Computed values

Calculations on LiIn2GaI4 (space group P2/m) with r2SCAN+rVV10 yield a formation energy from the elements of -0.6 eV per atom.